Computed values

Al3Ga2Sb2As3 (Cm), +0.5% (001) biaxial strain | HSE06 | computed band gap 1.52 eV
TaNbPd2 (P4mm) | r2SCAN+SOC | computed band gap 0.00 eV
B2NAs (P-4m2), P = 2.5 GPa | r2SCAN (remark: doubtful: the gap is so narrow that the bands may be crossed or inverted) | computed band gap 0.13 eV
L12 Fe3Pt (Pm-3m), +3% biaxial strain in the (111) plane, other dimensions held | HSE06 | computed band gap 0.00 eV
CrGaV2O8 (C2/m) | PBEsol+SOC | computed band gap 1.20 eV
Sc3InN4 (Pm-3m), uniaxial [111] strain of -3% | mBJ | computed band gap 1.22 eV
TiZrSSe3 (P3m1) | rVV10 | computed band gap 0.00 eV
Rh5Sn (Cmmm) | HSE06 | computed band gap 0.00 eV